{"compound": "aqueous [Co(SO4)(H2O)5]", "system": "octahedral, quartet, ligand bound by 1 sulfuryl O; ligand, in any protonation state: sulfate", "method": "B3LYP-D4/C-PCM with no outer waters", "bond length from Co to the ligand's sulfuryl O [Å]": 2.071, "minimum Co–O(H2O) bond distance [angstrom]": 2.129, "longest Co–O(aqua) distance [angstrom]": 2.142}